transition-state theory on r²SCAN+rVV10 gives the reaction SiH4(g) → SiH3* + H* (dissociative adsorption) at the two atoms of one dimer (bare Ge and bare Ge) on clean Si(001)-(2×1) with its surface layer replaced by Ge (2.36 nm² surface cell) (remark: this method missed its lab check on barriers) a log10 of the rate constant of crossing the barrier in s⁻¹ (from the adsorbed state, 800 °C) of 9.5. transition-state theory on RPBE//r²SCAN+rVV10 gives the reaction O-HfCl3* + OH → O-HfCl2(OH)* + Cl (ligand's substitution by a radical; following O-H* + HfCl4 → O-HfCl3* + HCl; the grafted Hf is bonded to one O and one OH of the surface) on SiO2(101) surface (α-cristobalite) bearing 4.9 OH/nm² as single silanols (1.63 nm² surface cell) (remark: not checked against measurements; a lower path may exist; an electron probably moves on adsorption; the products lie above the transition state; the saddle may be that of another motion; the surface has already gained unpaired spins) a log10 of the rate constant of crossing the barrier in s⁻¹ (from the adsorbed state, 100 °C) of 4.4, a log10 of the rate constant of crossing the barrier in s⁻¹ (from the adsorbed state, 200 °C) of 6.0, a log10 of the rate constant of crossing the barrier in s⁻¹ (from the adsorbed state, 300 °C) of 7.0 and a log10 of the rate constant of crossing the barrier in s⁻¹ (from the adsorbed state, 400 °C) of 7.8.